Calculated properties

Compound & Space group & Case & Functional & Remark & Result & measured \\
\hline
Cr$_2$GeB & P6$_3$/mmc & (10$\bar{1}$0) surface plane & r²SCAN & - & specific surface energy 1.65 J/m^2 & - \\
Ca3ZrSe4 & P3m1 & - & HSE06 & - & calculated minimum direct band gap 0.87 eV; calculated band gap with SOC 0.45 eV & - \\
BaMg$_2$Te$_3$ & Cmcm & - & r2SCAN+rVV10 & - & E$_{form}$ -1.35 eV atom⁻¹ & - \\
WNi3Cu2 & P-3m1 & - & r²SCAN & - & density ρ 11.57 g/cm^3; formation energy ΔE$_{cp}$ relative to the most competing phases 191 meV per atom; atomization energy per atom 4.81 eV atom⁻¹; Fermi-level density of states 0.91 per eV per atom & - \\
Ti$_4$O & Cmce & (131) surface plane & PBEsol & - & work function φ 3.53 eV & - \\
cubic spinel zinc germanate & - & ISPIN = 1 & r²SCAN & - & E$_{form}$ -1.71 eV atom⁻¹ & - \\
MgNb$_2$RuSe$_6$ & P6$_3$/mcm & - & r2SCAN+rVV10 & - & volume per atom 21.4 A^3/atom & - \\
K4PbO3(O2) & P-1 & - & r²SCAN & - & volume per atom 19.8 A^3/atom & - \\
VMo$_3$S$_8$ & P$\bar{6}$m2 & - & r²SCAN & - & volume per atom 18.9 A^3/atom & - \\
CsTiO$_2$ & I$\bar{4}$2d & start: HSE06 & DFT (HSE06) & - & energy gap E$_g$ of the HSE06 starting point for one-shot GW 1.95 eV & - \\
Ti3N4 & Cmcm & - & r²SCAN & - & density ρ 4.86 g/cm^3; atomization energy per atom 6.34 eV atom⁻¹; Fermi-level density of states 0.053 per eV per atom & - \\
Fe$_3$Cu$_2$ZnAl$_4$ & Pmmm & - & r²SCAN & - & shear modulus μ 67 GPa; elastic modulus (E) 165 GPa & - \\
Zn$_2$MnSnO$_6$ & P$\bar{3}$1c & - & r2SCAN+U+rVV10 & - & volume per atom 10.8 A^3/atom & - \\
Y$_2$PtP$_2$S & Immm & ISPIN = 1 & r2SCAN+rVV10 & - & volume per atom 20.6 A^3/atom & - \\
Co$_3$Au & P6$_3$/mmc & - & r²SCAN & - & volume per atom 12.6 A^3/atom & - \\
V$_2$Fe$_4$Si$_5$ & Ibam & u: 7.6, double counting: fixed, kelvin: 600 & PBEsol+DMFT at 600 K with U = 7.6 eV and a fixed double counting & - & share of the density of states projected onto magnetic ions at the poorer gap edge in dynamical mean-field theory (0 if there is no gap or a wide band sets it) 0.00 % & - \\
CdGaAsO & Pca2$_1$ & - & r2SCAN+rVV10 & - & E$_{form}$ -0.93 eV atom⁻¹ & - \\
BaNi$_2$N$_2$ & I4/mcm & double counting: fixed, bands: pbesol, kelvin: 600 & PBEsol+DMFT at 600 K with a fixed double counting, paramagnetic & - & PM-state E$_{gap}$ (DMFT) 0.0 eV; ratio of the DMFT effective mass to the band mass 1.44; DMFT Sommerfeld coefficient per mole of formula units 35.7 mJ/(mol K²); largest long-lived local moment along one axis in paramagnetic DMFT 0.25 Bohr magnetons; largest instantaneous local magnetic moment along one axis from DMFT 1.16 Bohr magnetons & - \\
In$_2$GeO$_2$ & P2$_1$/m & - & r²SCAN & - & calculated minimum direct band gap 0.36 eV & - \\
Sc4Pt4BiSb3 & P-43m & - & r²SCAN & - & incompressibility 120 GPa & - \\
BaCrHfO6 & P-1 & no spin & r²SCAN & - & E$_{form}$ -2.92 eV atom⁻¹ & - \\
NbS3-HP & P21/m & - & r2SCAN+rVV10 & - & density ρ 4.16 g/cm^3; atomization energy per atom 4.97 eV atom⁻¹; Fermi-level density of states 0.114 per eV per atom & NbS3 (distorted ZrSe3 type, P-1): density 4.143 g/cm³ \\
SrAcFeTaO$_6$ & P$\bar{1}$ & - & r2SCAN+U & - & magnetization M 0.00 μB per atom & - \\
BaLaFeMoO$_6$ & P2$_1$/m & - & r2SCAN+U & - & volume per atom 13.0 A^3/atom & - \\
Eu$_2$Y$_2$Se$_5$ & C2/m & - & r²SCAN & the magnetic order is undecided & highest magnetic moment on any atom 6.84 Bohr magnetons; magnetisation μ$_{0M}$ 0.61 T; unsigned degree of spin polarisation at E$_F$ 99 %; energy of the lowest non-ferromagnetic order relative to the ferromagnetic state 0.0 meV per magnetic atom & - \\
Nb$_2$MoO$_6$ & P$\bar{4}$2$_1$m & - & r²SCAN & - & E$_{form}$ -2.56 eV atom⁻¹ & - \\
famatinite-type InGa$_3$N$_4$ & - & light: 520, lifetime: 1, gap: HSE06, bands: semilocal & AMSET (on r2SCAN's bands) & - & electron mobility (μ$_e$) of the cell's absorber 2361.5 cm²/Vs; hole mobility μ$_p$ in the solar cell 106.8 cm²/Vs & - \\
Hf$_2$NbO$_6$ & P2$_1$/c & - & r²SCAN & - & density ρ 8.29 g/cm^3; formation energy ΔE$_{cp}$ relative to the most competing phases 60 meV per atom; atomization energy per atom 7.43 eV atom⁻¹ & - \\
YSn$_2$S$_3$Cl & R3m & - & r2SCAN+rVV10 & - & density ρ 4.08 g/cm^3; atomization energy per atom 4.33 eV atom⁻¹ & - \\
Mn2SiO4 & R-3 & - & r²SCAN & - & incompressibility 114 GPa & Mn2SiO4 (Pnma): bulk modulus 129 GPa \\
Bi$_5$Fe$_7$O$_{18}$ & C2 & - & r²SCAN & - & E$_{form}$ -1.47 eV atom⁻¹ & - \\
TlMg$_2$OsO$_6$ & P$\bar{1}$ & - & HSE06 & - & magnetization M 0.00 μB per atom & - \\